Simulation summary

- ThNiSi(110) surface [I41md], film thickness 7.1 Å: r2SCAN+rVV10 density of states within about 0.2 eV of the Fermi level 0.855 states/eV per atom
- Y2ZrRh3 [P-3m1]: r2SCAN+SOC density of states within about 0.4 eV of the Fermi level 0.581 states/eV per atom
- TiNb10(001) surface [C2/m], film thickness 18.5 Å: hybrid DFT (HSE06) calculated band gap 0.00 eV
- Pb6SSe3Te2 [Pmm2], Bi-on-Pb substitution (site 1 of 6), substituted fraction x = 1/24: hybrid DFT (HSE06) (remark: doubtful: it includes the strain energy of another functional's geometry) substitution energy 1.12 eV
- Sc2NS(11-20) surface [P63/mmc], film thickness 6.6 Å: hybrid DFT (HSE06) density of states within about 0.2 eV of the Fermi level 0.401 states/eV per atom
- NbSe2Cl2 [P-1]: HSE06+D3 (remark: doubtful) electron effective mass 1.23 electron masses
- SrLaAg10 [Pmmm], neutral native La interstitial, 24-atom supercell: DFT (r2SCAN) largest shift of a host atom 1.395 Å
- PtNiSi [P4/nmm], (100) surface, 12.4 Å film: DFT-PBEsol work function 4.98 eV
- In5GaAl2N4P4 [Pm]: hybrid DFT (HSE06) calculated band gap 0.00 eV
- BaCu2In [R-3m], Sn-on-In substitution, substituted fraction x = 1/8: DFT (r2SCAN) substitution energy -0.37 eV
- Ca2CuO3 (dicalcium cuprate) [Immm], (100) slab, film thickness 6.5 Å: DFT-PBEsol surface energy 1.39 J/m²
- TaPd5Al4(101) surface [P4/mmm], film thickness 11.6 Å: DFT-PBEsol surface energy 2.05 J/m²
- RuNi4Al5(110) surface [P4/mmm], film thickness 4.1 Å: hybrid DFT (HSE06) work function 4.79 eV
- Ba2Sr3InGa5 [P-6m2], Sc substituting for Sr (14-fold site), 1 in 12: PET-MAD-S 1.6 (machine-learned potential) substitution energy 0.58 eV
- K2Te3 (dipotassium tritelluride) [Pnma], Sr-on-K substitution, substituted fraction x = 1/16: DFT (r2SCAN) substitution energy -1.13 eV
- Fe2Co3Pd [P3m1]: DFT-PBEsol density of states within about 0.4 eV of the Fermi level 1.243 states/eV per atom, spin polarisation near the Fermi level -43.22 %, largest spin moment on one atom 2.607 μB
- SrAl2Te4 [I422]: DFT (LDA) (remark: doubtful: it includes the strain energy of another functional's geometry) formation energy -0.80 eV per atom
- Nb6WCN6 [P3m1]: MS0 density of states within about 0.4 eV of the Fermi level 0.144 states/eV per atom
- Pt2Se3Te [P2/m], neutral Te vacancy, 24-atom cell, from the pure elements: DFT (r2SCAN) (remark: doubtful: it includes the strain energy of another functional's geometry) formation energy 1.70 eV
- IrPtSi [F-43m], neutral native Si interstitial, 48-atom supercell, referenced to the pure elements: rSCAN (remark: doubtful: it includes the strain energy of another functional's geometry) formation energy 0.38 eV
- Mg2CdZn2Te5 [P1]: DFT-PBEsol lattice constant a 4.441 Å, lattice constant b 4.441 Å, lattice constant c 18.49 Å
- Ca2MgHf9N3 [P-3m1]: DFT-PBEsol formation energy -0.53 eV per atom
- Ba3CaRu2O9 [P-3m1], Hf-on-Ba substitution (site 1 of 2), substituted fraction x = 1/6: HSE12s density of states within about 0.4 eV of the Fermi level 0.260 states/eV per atom
- RbK2Br3 [P1]: hybrid DFT (HSE06) mean distance from K to its 6 nearest neighbours 3.377 Å